compound	case	method	remark	Et − Ev (+2/+1), GaN [eV]
Ga vacancy with 2 extra H atoms near the Al2O3/GaN(0001) interface	depth 0.8 Å in the GaN, Ga-polar (0001) face against Al2O3, interface 1	HSE06	one site in one model; a metastable level; includes a wider rearrangement of the stack; a broken-symmetry spin state; this method missed its lab check	1.51